DFT results

At the r2SCAN+rVV10 level, GaGeSe3 (P-31m) shows a formation energy per atom of -0.4 eV per atom.

At the r2SCAN level, Fe3Al2 (Fdd2) shows a formation energy per atom of -0.2 eV per atom.

At the HSE06 level, Lu2TiO5 (Ama2) shows a formation energy per atom of -3.5 eV per atom.

According to HSE06+D3, Ca2CdP2 (Cmc21) has a formation energy per atom of -1.1 eV per atom.

At the r2SCAN level, TiTa2N (P4/nmm) shows a formation energy per atom of -0.9 eV per atom.

At the r2SCAN level, Zr16In8ON7 (P-3m1) (no spin) shows a formation energy per atom of -1.3 eV per atom.

According to r2SCAN, NdPd2As2 (I4/mmm) has a formation energy per atom of -0.9 eV per atom.

At the r2SCAN level, Ti2Zn3Al3 (Pmmm) shows a formation energy per atom of -0.4 eV per atom.

According to r2SCAN+rVV10, Zr3Tc2In (P-3m1) has a formation energy per atom of -0.4 eV per atom.

According to r2SCAN, VRhAs (Pnma) has a formation energy per atom of -0.6 eV per atom.

According to r2SCAN, Hf5Si3N (P63/mcm) has a formation energy per atom of -1.1 eV per atom.

According to r2SCAN, Zn2Al2S5 (C2) has a formation energy per atom of -1.1 eV per atom.

According to rev-vdW-DF2, Pt11AsS24 (R-3) has a formation energy per atom of -0.4 eV per atom.

At the r2SCAN+rVV10 level, Sc5Se8 (C2/m) shows a formation energy per atom of -1.8 eV per atom.

According to r2SCAN+rVV10, KSbO2 (C2/c) has a formation energy per atom of -1.7 eV per atom.

According to r2SCAN+rVV10, Ba2PtGa (R3m) has a formation energy per atom of -0.7 eV per atom.

At the r2SCAN level, Mg15Cd (P-6m2) shows a formation energy per atom of 0.0 eV per atom.

According to r2SCAN, BaSrNb2O6 (Fm-3m) has a formation energy per atom of -3.1 eV per atom.

According to r2SCAN, Ca5Nb5O17 (Pnnm) has a formation energy per atom of -3.2 eV per atom.

According to HSE06, SrAl2O4 (Fd-3m) has a formation energy per atom of -2.8 eV per atom. In experiments on SrAl2O4 (P21), the formation enthalpy is -2340.5 kJ/mol (298 K).

At the r2SCAN level, TcAl2 (Cmcm) shows a formation energy per atom of -0.5 eV per atom.

According to r2SCAN+rVV10, FeVTe2 (Pmna) has a formation energy per atom of -0.3 eV per atom.

According to r2SCAN+rVV10, W5N6 (P63/mcm) has a formation energy per atom of -0.6 eV per atom.

At the HSEsol level, AgZn2BO4 (I-42m) shows a formation energy per atom of -1.6 eV per atom.

According to r2SCAN+rVV10, CaCu3Se3 (R-3) has a formation energy per atom of -0.7 eV per atom.

According to r2SCAN+U, double perovskite Ca2FeSbO6 has a formation energy per atom of -2.5 eV per atom.

At the r2SCAN+rVV10 level, ScSbO4 (Cmmm) shows a formation energy per atom of -2.6 eV per atom.

According to r2SCAN+rVV10, Sc2BiO (P63/mmc) has a formation energy per atom of -1.7 eV per atom.

According to r2SCAN+rVV10, Cs2Gd6N2Te7 (C2/m) has a formation energy per atom of -1.7 eV per atom.

At the r2SCAN+U level, TaNb8Mo7O32 (Fmmm) shows a formation energy per atom of -2.6 eV per atom.

According to r2SCAN, V72ZnGe23N24 (Fmm2) has a formation energy per atom of -0.8 eV per atom.

At the r2SCANh level, Mg2Sn2(SO4)5(SeO4) (P1) shows a formation energy per atom of -1.6 eV per atom.